DFT results

Formula; System; Method; Remark; Energy relative to the wurtzite phase [meV per formula unit]
layered hexagonal (held flat) Al0.67Sc0.33N with Ti on 4.17% of the cation sites and C on 4.17% of the anion sites; stress-free, one quasi-random Al30Sc16Ti2C2N46 cell; DFT (PBEsol); not checked against measurements; 34.1
layered hexagonal polymorph of Al0.75Sc0.25N (kept unbuckled) containing 4.17% zinc in its cation sublattice and 4.17% oxygen in its anion sublattice; stress-free, one quasi-random Al34Sc12Zn2N46O2 cell; DFT (r2SCAN); not checked against measurements; 140.8
rock-salt ZnO co-doped with 25 at.% Li and 25 at.% Sc (cation basis); stress-free, one quasi-random Zn24Li12Sc12O48 cell; DFT (LDA); the same calculation in r2SCAN+rVV10 missed its lab check; -110.9
layered hexagonal GaN alloyed with Ca and Hf (8.33% and 8.33% of the cation sublattice, respectively), flat layers imposed; stress-free, one quasi-random Ga40Ca4Hf4N48 cell; HSE06 on r2SCAN+rVV10 geometries; not checked against measurements; 347.0
silicon-doped zinc blende AlN, 18.8% of cation sites, with vacancy compensation on 6.25% of cation sites; stress-free, one quasi-random Al36Si9N48 cell; DFT (r2SCAN); not checked against measurements; 64.4
zinc blende AlN doped with 8.33% In on the cation sites; stress-free, one quasi-random Al44In4N48 cell; HSE06 on r2SCAN+rVV10 geometries; not checked against measurements; 53.6
GaN, layered hexagonal, buckling suppressed by constraint, B dopant on 2.08% of cation sites; stress-free, one quasi-random Ga47BN48 cell; DFT (r2SCAN); not checked against measurements; 483.8
Ga0.75Sc0.25N, layered hexagonal, buckling suppressed by constraint, B dopant on 8.33% of cation sites; stress-free, one quasi-random Ga32Sc12B4N48 cell; r2SCAN+rVV10; not checked against measurements; 253.3
zinc blende GaN doped with 8.33% Dy on the cation sites; stress-free, one quasi-random Ga44Dy4N48 cell; DFT (LDA); not checked against measurements; 20.7
Al0.75Sc0.25N, layered hexagonal, buckling suppressed by constraint, Ga dopant on 8.33% of cation sites; stress-free, one quasi-random Al32Sc12Ga4N48 cell; DFT (LDA); not checked against measurements; 94.5
zinc blende GaN co-doped with 4.17% Ca and 4.17% Zr on the cation sites; stress-free, one quasi-random Ga44Ca2Zr2N48 cell; DFT (PBEsol); not checked against measurements; 31.1
zinc blende AlN doped with 20.8% Sc on the cation sites; stress-free, one quasi-random Al38Sc10N48 cell; r2SCAN+rVV10; not checked against measurements; 89.2